First-principles data

At the r2SCAN, harmonic level, hexagonal intermetallic CaCu₂Al (P6₃/mmc) (element: Al) shows a 1D u_rms(Al) at 298 K (r2SCAN) of 0.099 angstrom.